{"compound": "a free-standing (010) film of 6 cation layers cut from monoclinic (P21/c) HfO2", "system": "with 1 × (3 O replaced by 2 N) on each face per 26 Å² cell", "method": "one-shot HSE06 on r²SCAN+rVV10 orbitals and geometries", "remark": "not checked against measurements; the k-mesh can miss a band edge", "electron affinity (EA) based on the bulk conduction band edge, averaged over the top and bottom surfaces [eV]": 3.25}
{"compound": "LaRh", "space_group": "Cmcm, #63", "system": "r2SCAN structure, axes a < c < b", "method": "DFT-PBEsol", "average Fermi velocity [×10⁵ m/s]": 5.14}
{"compound": "gas-phase reaction Hf(OMe)4(thf) → Hf(OMe)4 + THF", "system": "thf: tetrahydrofuran", "method": "a collision-limit estimate on ωB97M-V//PBE0-D3(BJ)", "remark": "not checked against measurements", "log₁₀ of the upper-bound high-pressure-limit rate coefficient in s⁻¹ at 200 °C": 12.2}
{"compound": "bare Co(0001) slab", "system": "reaction [C2H5O]* + HfCl4 → Cl* + [C2H5O]HfCl3 at a full inhibitor layer of ethanol (bound by EtOH → C2H5O* + ½ H2; 5.4 per nm²), 1.47 nm² cell", "method": "r²SCAN+rVV10", "remark": "not checked against measurements", "energy of the adsorbed products relative to the separated reactants [eV]": -1.02, "ΔE_rxn (separated reactants → separated products) [eV]": -0.39}